Computed values

crystal & symmetry & case & method & result \\
\hline
Zn4B2O7 & C2 & - & r2SCAN & nearest-neighbour bond length d(B–O) 1.26 angstrom; nearest-neighbour bond length d(Zn–O) 1.82 angstrom \\
Y2PdGa & Amm2, no. 38 & - & r2SCAN & nearest-neighbour bond length d(Pd–Ga) 2.79 angstrom; nearest-neighbour bond length d(Y–Ga) 2.99 angstrom; nearest-neighbour bond length d(Y–Pd) 3.01 angstrom \\
Sr2OsO6 & P21/c, no. 14 & - & r2SCAN & hole eff. mass (b direction) 7.9 m_0; effective mass of holes at 4° to the c-axis 11 m_0 \\
Ti5VC4 & C2/m, no. 12 & - & r2SCAN & average volume per atom 11.7 Å3/atom \\
Sr2SnSeS3 & Ama2, no. 40 & Mössbauer hyperfine parameters of 119Sn & r2SCAN+rVV10 & δ(Sn) relative to CaSnO3 or SnO2 1.35 mm/s; tin quadrupole splitting Δ -0.32 mm/s; principal EFG component Vzz at the Sn site 3.80 ×10²¹ V/m²; Sn quadrupolar asymmetry parameter ηQ 0.19 \\
Cu2Fe3Nb(PO4)6 & P1, no. 1 & - & r2SCAN+U & magnetization M 0.14 μ_B/atom \\
Ca3Rh2P3 & Cmcm, no. 63 & - & r2SCAN & average volume per atom 19.2 Å3/atom \\
C18H20CuN6O14 & P-1, no. 2 & - & HSE06 & calculated Eg^dir 3.04 eV \\